Simulation summary

- Zr(NMe2)4 adsorbed on α-cristobalite SiO2(101) with 4.9 Si-CH3 per nm², not dissociated, surface concentration 0.61E14 cm-2: rev-vdW-DF2//r²SCAN+rVV10 (remark: not checked against measurements) adsorption energy (negative if bound) -0.51 eV